Calculated properties

Mg₅CuNi₂O₈ in P4/mmm, tetragonal, neutral Ni vacancy (V_Ni) (site 1 of 2), 32-atom cell; r²SCAN; near-Fermi-level density of states (DOS, window half-width ≈ 0.4 eV) 0.121 states/eV per atom; maximum spin magnetic moment on a single atom 1.670 μB
Y₈GaGe₃Te₄ in R3̄m, rhombohedral, As substituting for Ge (As_Ge), 1 in 6; r²SCAN; near-Fermi-level density of states (DOS, window half-width ≈ 0.4 eV) 0.338 states/eV per atom
Mo₃PtSe₄Te₄ in R3m, rhombohedral; HSE; near-Fermi-level density of states (DOS, window half-width ≈ 0.4 eV) 0.189 states/eV per atom
CsCl-type LaIn in Pm3̄m, cubic; HISS; near-Fermi-level density of states (DOS, window half-width ≈ 0.4 eV) 0.406 states/eV per atom
W₃VS₄Se₄ in P3m1, trigonal, neutral S vacancy (Vac_S) (site 2 of 4), 36-atom cell; r2SCAN+D3(BJ); near-Fermi-level density of states (DOS, window half-width ≈ 0.4 eV) 0.091 states/eV per atom; spin polarization near the Fermi level 18.05 %; total spin moment per cell 4.955 μB; maximum spin magnetic moment on a single atom 1.624 μB
Nb₈Ru₃IrCo₁₂ in R3̄m, rhombohedral; r²SCAN; near-Fermi-level density of states (DOS, window half-width ≈ 0.4 eV) 1.401 states/eV per atom
Nb₂AlC MAX phase, Cd substituting for Al (Cd_Al), 25% Cd; r2SCAN+SOC; near-Fermi-level density of states (DOS, window half-width ≈ 0.4 eV) 0.397 states/eV per atom
Ba₂SnBiO₆ in Fm3̄m, cubic, As substituting for Sn (As_Sn), 1 in 4; GGA-PBEsol; near-Fermi-level density of states (DOS, window half-width ≈ 0.4 eV) 0.073 states/eV per atom
Nb₃Mo₄ in R3m, rhombohedral, neutral Nb vacancy (V_Nb) (site 3 of 3), 28-atom cell; GGA-PBEsol; near-Fermi-level density of states (DOS, window half-width ≈ 0.4 eV) 0.715 states/eV per atom
Hf₃TiSe₅Te₃ in P3m1, trigonal, Sb substituting for Se (Sb_Se) (site 5 of 5), 5% Sb; TASK; near-Fermi-level density of states (DOS, window half-width ≈ 0.4 eV) 0.211 states/eV per atom
Y3NiGa3Sn2 in P31m, neutral Sn vacancy, 27-atom cell; optPBE-vdW; near-Fermi-level density of states (DOS, window half-width ≈ 0.4 eV) 0.506 states/eV per atom
Zr₄SnC₂As in P6̄m2, hexagonal, Si substituting for As (Si_As), 1 in 4; GGA-PBEsol; near-Fermi-level density of states (DOS, window half-width ≈ 0.4 eV) 0.409 states/eV per atom